Within rev-vdW-DF2//r²SCAN+rVV10, the reaction 1/2 H2(g) → H(surface) on initially unpassivated tungsten (110) surface with hydrogen adsorbed to an areal density of 1.2 atoms/nm² (0.85 nm² supercell) (remark: r2SCAN+rVV10 missed its lab check) is found to have an average reaction energy from zero to this coverage of -0.71 eV. Within HISS + transition-state theory with r²SCAN prefactors, interstitial H in non-crystalline Ga-Zn oxide of metal ratio Ga:Zn = 5:1 (174-atom supercell, sample 5) (remark: a learned potential made the glass; the activation energy is too high, to judge by measurements) is found to have an effective activation energy of defect diffusion, charge state +1, 100 to 400 °C of 1.13 eV and a log10 of the diffusion pre-exponential factor D0 in cm²/s, charge state +1, 100 to 400 °C of -2.0.